{"formula": "Ni8SnAs2", "sg": "P-1", "case": "(100)-oriented surface, slab thickness = 8.2 Å", "xc": "HSE12s", "remark": "doubtful: it includes the strain energy of another functional's geometry", "surface energy σ [J/m²]": 1.5}
{"formula": "Y2WO6", "sg": "P42/mnm", "case": "substitutional niobium on the tungsten site (NbW), substitution level 1/4", "xc": "DFT-PBEsol", "remark": "doubtful", "substitution energy E_sub [eV]": 0.2}
{"formula": "Cd7HgS4Se4", "sg": "P1", "xc": "r2SCAN+rVV10", "calculated width of the largest electronic gap close to E_F [eV]": 0.977, "calculated energy of the lowest unoccupied state relative to the highest occupied state [eV]": 0.977}
{"formula": "1T-PdSe2", "case": "2D form, layer count 3", "xc": "BEEF-vdW", "DOS within ~0.2 eV of E_F [states/eV per atom]": 0.431}
{"formula": "MgZn6Se5Te2", "sg": "R3m", "case": "Sb substituting for Zn (site 2 of 6), 1 in 18", "xc": "MACE-MPA-0 (machine-learned potential)", "substitution energy E_sub [eV]": 1.9}
{"formula": "Ca3Pt2Rh2Ge4", "sg": "C2/m", "case": "substitutional silicon on the germanium site (SiGe) (3-fold site), substitution level 1/12", "xc": "DFT-r2SCAN", "substitution energy E_sub [eV]": -0.2}
{"formula": "rock-salt TiC", "sg": "Fm-3m", "case": "Cl substituting for C, 1 in 27", "xc": "optB88-vdW", "remark": "doubtful: it includes the strain energy of another functional's geometry", "substitution energy E_sub [eV]": 0.4}
{"formula": "TiS3", "sg": "Cmcm", "case": "sheet, 3 layers", "xc": "MACE-MPA-0+D3(BJ) (machine-learned potential)", "energy of cleavage [J/m²]": 0.5}
{"formula": "Na2YbCdSb2", "sg": "Pmc21", "xc": "PBEsol+D3(BJ)", "remark": "4f levels left out", "calculated width of the largest electronic gap close to E_F [eV]": 0.343, "calculated energy of the lowest unoccupied state relative to the highest occupied state [eV]": 0.343}
{"formula": "Sc8C3N", "sg": "R-3m", "case": "neutral hydrogen at an interstitial site (H_i), supercell of 48 atoms", "xc": "DFT-PBEsol", "DOS within ~0.4 eV of E_F [states/eV per atom]": 0.703}
{"formula": "TiCoGe", "sg": "Pnma", "case": "(100) surface, 9.2 Å film", "xc": "DFT (LDA)", "work function φ [eV]": 3.0}
{"formula": "Ti5NbAl6", "sg": "Immm", "xc": "TM", "DOS within ~0.4 eV of E_F [states/eV per atom]": 0.783}